crystal	theory	electronic permittivity by r2SCAN
kesterite Cu2SiTe4Zn	DFT-r2SCAN	11.05